Simulation summary

Calculations on Co4PtCu intermetallic [Pmm2] with GGA-PBEsol yield a volume of 11.5 Å3/atom.
With TM, we obtain for Fe6GaGe [P4/mmm] a N(E) within ~0.2 eV of E_F of 0.416 states/eV per atom, a spin polarization ratio near the Fermi energy of -54.97 % and a maximum local spin moment of 2.341 Bohr magnetons.
With PET-MAD-S 1.6 (machine-learned potential), we obtain for gold vanadium oxide (AuVO3) [R-3] (remark: without LO-TO splitting) a highest phonon wavenumber at q = 0 (without LO–TO splitting) of 786 1/cm.
With AM05, we obtain for ordered Cs0.5Rb0.5Li2As [Pmm2] (remark: doubtful: it includes the strain energy of another functional's geometry) a heat of formation of -0.54 eV/atom.
With rSCAN, we obtain for hafnium titanium cobalt antimonide (Hf3Ti3CoSb2) [P-62m] (lattice fixed to that of Hf3Zr3CoSb2) a N(E) within ~0.2 eV of E_F of 0.828 states/eV per atom.
Calculations on NbPt5Cu2 intermetallic [I4/mmm] with PET-OMAD-S (machine-learned potential) yield a Voigt–Reuss–Hill shear modulus of 89.72 GPa, an isotropic Young's modulus in the Voigt–Reuss–Hill (VRH) scheme of 237.2 GPa, a second-order elastic constant C11 of 326.7 GPa, a second-order elastic constant C12 of 165.4 GPa, a second-order elastic constant C13 of 185.2 GPa and a second-order elastic constant C33 of 273.2 GPa.
With HSE06+D3, we obtain for YLuCl2Br4 [C2] a lattice parameter a of 7.097 Å, a lattice constant b of 11.96 Å, a c lattice constant of 6.972 Å, a mass per unit volume of 3.886 g/cm^3, a nearest-neighbor distance averaged over all atoms of 2.685 Å and an interaxial angle β in the conventional cell of 109.0 deg.
Calculations on Ni3Pt4Cu intermetallic [P4/mmm] (P = 10 GPa) with EAM (force field) yield a volume of 12.1 Å3/atom.